Calculated properties

vdW-DF2 run on MoF6 adsorbed on TiN(111), with a full layer of O in the places of the next N, coverage 1.08 per nm², intact (remark: an idealized termination; a bond of the surface opens) finished: shortest bond from adsorbate Mo to surface Ti = 2.59 Å